Computed values

As_Ga defect near the Al₂O₃/In₀.₅Ga₀.₅As(001) interface with cation termination, IF 1, upper cation-terminated (001) In₀.₅Ga₀.₅As face against Al₂O₃, depth 0.6 Å in In₀.₅Ga₀.₅As, NN: 2 As, 2 O | hybrid DFT (HSE06) (remark: one site in one model; one charge is only metastable; this method missed its lab check) | energy of the -1/-2 transition level relative to the valence-band edge of In₀.₅Ga₀.₅As: 1.62 eV | E_CBM(In₀.₅Ga₀.₅As) − ε(-1/-2): -1.10 eV | ε(-1/-2) − E_VBM, a-Al₂O₃: 3.98 eV | energy from the -1/-2 transition level up to the amorphous Al₂O₃ CBM: 1.46 eV